First-principles data

* an antiparallel bilayer of CdI2 midway between AbC AcB and AbC BaC stacking, sites lettered from the bottom, anions in capitals: HSE06-D3(BJ) on r²SCAN+rVV10 geometries (remark: not checked against measurements; sensitive to the layer spacing, which this method didn't relax) relative stacking energy (AbC AcB set to zero) 23.37 meV per unit cell
* gaseous ZrCl3(NiPr2), name: trichloro(diisopropylamido)zirconium: binary-encounter-Bethe (BEB) theory on Hartree-Fock orbitals with an ωB97M-V threshold (remark: not checked against measurements) total electron impact ionisation cross-section at 10 eV 0.171 Å², total electron impact ionisation cross-section at 12 eV 0.470 Å², total electron impact ionisation cross-section at 15 eV 2.71 Å², total electron impact ionisation cross-section at 20 eV 9.46 Å², total electron impact ionisation cross-section at 30 eV 19.2 Å², total electron impact ionisation cross-section at 50 eV 27.5 Å²
* a-In–Ga–Zn–O with cation ratio In:Ga:Zn = 3:1:1, Zn atom (bonded to 4 O; 3.77 Å from the defect) at an O vacancy holding one H (charge +1; as H on metal; the missing O was bonded to 2 In and 1 Ga; nearest metals Ga at 1.8 Å, In at 2.1 Å, In at 2.6 Å, In at 3.2 Å and In at 3.7 Å): r²SCAN (remark: such values missed their lab check; a learned potential made the glass) ⁶⁷Zn quadrupolar coupling constant C_Q 32.0 MHz, asymmetry ηQ of the quadrupole coupling tensor 0.34
* erbium-doped tetragonal Hf0.5Zr0.5O2 (space group P42/nmc) with Er on 6.25% of its cation sites and compensating vacancies on 1.56% of its O sites, lattice-matched to the polar phase's (001) plane under +2% biaxial strain, own minimum-energy orientation, cation disorder from a single Hf15Zr15Er2O63 SQS: r²SCAN (remark: the same calculation in r2SCAN+rVV10 missed its lab check; the tetragonal cell is distorted, and is tetragonal only on average) energy relative to the polar orthorhombic Pca2_1 film -32.1 meV per formula unit
* Ag interstitial in hydrogenated amorphous silicon carbonitride (a-SiCN:H, 21 at.% H), charge state 0, averaged over the lowest-energy site in each cell: r²SCAN+rVV10 on r²SCAN geometries (remark: not checked against measurements; the glass is a bond-switching model; charge or spin leaves the guest in some cells; the guest binds to a flaw of the glass in some cells; the glass settled further in some cells) heat of solution relative to bulk Ag 1.31 eV, solution energy (atomic Ag reference) -1.86 eV
* 4L GaS (AbbA/CaaC/AbbA/BccB), site letters run upward through the stack, cations lowercase and anions uppercase: r²SCAN+rVV10 (remark: not checked against measurements) mean electrostatic potential at the atomic positions in layer 2 referenced to that in layer 1 (bottom layer counted first) 17.4 mV, upward e⁻ transfer (layer 1 → layer 2) -0.55 ×10¹² cm⁻², mean electrostatic potential at the atomic positions in layer 3 referenced to that in layer 2 (bottom layer counted first) -11.0 mV, upward e⁻ transfer (layer 2 → layer 3) 0.53 ×10¹² cm⁻², mean electrostatic potential at the atomic positions in layer 4 referenced to that in layer 3 (bottom layer counted first) -16.8 mV, upward e⁻ transfer (layer 3 → layer 4) 0.54 ×10¹² cm⁻²
* β-Si3N4(0001) with 6.0 NH2 and 6.0 NH per nm², reaction N-SiH2Cl* + H → N-SiH2* + HCl (ligand's removal by a hydrogen atom; following N-H* + SiH2Cl2 → N-SiH2Cl* + HCl; the grafted Si is bonded to one NH of the surface), 1.50 nm² cell: RPBE//r²SCAN+rVV10 (remark: not checked against measurements) adsorption energy before reaction (negative if bound) 0.11 eV, net reaction energy including product desorption, from separated reactants to separated products 0.06 eV, E_rxn with the gaseous product still adsorbed, relative to the separated reactants 0.11 eV, energy of desorption of the gaseous product -0.04 eV
* pristine p(2×2)-reconstructed Ge(100) with buckled dimers, Cl atom (in Cl3Zr; bonded to Zr; one of 2 alike) of the adsorbed product of the step ZrCl4 → ZrCl3* + Cl*, adsorbate coverage of 0.78 per nm²: HSE06 ΔSCF on r²SCAN+rVV10 geometries (remark: its lab check passed, but had no case like this; the product may have lower forms) binding energy Eb of the chlorine 2p3/2 level with respect to the vacuum level of the surface without adsorbates (calibrated to one measured line) 203.05 eV
* freestanding (101)-oriented tetragonal Hf0.5Zr0.5O2 (P42/nmc) thin film with a thickness of 6 cation layers, indexed on a 3.6 × 3.6 × 5.2 Å cell, Hf and Zr in alternate planes, bare, doped with 1 La for Hf and 1 F for O per 45 Å² cell, dopants in the second cation layer: PBEsol on r²SCAN+rVV10 geometries (remark: not checked against measurements; includes a move of the F to the surface) energy of solution of La from hexagonal La2O3 and HF, releasing monoclinic HfO2 and H2O -1.092 eV per La, change in E_vac(dopant side) − E_vac(far side) due to doping -0.15 eV
* surface reaction SiH3N(C(CH3)(NCH(CH3)2))(CH(CH3)2)(ads) → iPr-amd(ads) + SiH3(ads) on the Co/Si termination of CoSi2(110), iPr-amd: N,N'-diisopropylacetamidinate: rev-vdW-DF2 (remark: not checked against measurements; a lower, chelated state may have been missed) ΔE_rxn (species adsorbed separately) -1.65 eV
* wurtzite gallium mononitride [P6_3mc, no. 186], boron substituting for gallium adjacent to a beryllium interstitial (B_Ga–Be_i), charge +2, Cs symmetry, local vibrational mode: the highest of 13, mainly a stretch of N-B: HSE06 at r²SCAN's lattice wave number within the harmonic approximation 1140 cm^-1
* hcp-Ru STGB (20-21)[1-210] with Ge solute, solute coverage of one atom per 0.72 nm²: r²SCAN (remark: only its sign was checked against measurements; the host has moments that may be an artifact) Rice-Wang change in work of separation per solute atom, solute at its most stable site on either fracture surface (negative if embrittling) -1.43 eV, segregation-induced change in ideal work of fracture per unit area, solute at its most stable site on either fracture surface -0.32 J/m²